{"formula": "Hg2Mo2O7", "sg": "P-1", "case": "Ag on the Hg site (Ag_Hg) (site 2 of 2), 1 out of 8", "xc": "GGA-PBEsol", "net magnetic moment of the simulation cell (spin only) [Bohr magnetons]": 1, "largest single-site spin moment (m_max) [Bohr magnetons]": 0.178}